* V2N in P-31m, K on V's site: r²SCAN q_Bader(K) 0.48 e, μ(K) 0 μ_B, relaxation volume 10.9 Å³, closest K-N contact 2.26 angstrom, closest K-V contact 2.64 angstrom
* substitutional H on an O site in amorphous indium gallium oxide (In/Ga = 1/1), average over sites: DD-PBE0 + transition-state theory with r²SCAN prefactors (remark: a learned potential made the glass; not checked against measurements; in r2SCAN it would probably ionise first at some sites) log10 of the jump rate in Hz at 100 °C, lowest-barrier H hop between metal neighbours, charge state +1 -7.3, log10 of the jump rate in Hz at 250 °C, lowest-barrier H hop between metal neighbours, charge state +1 -1.4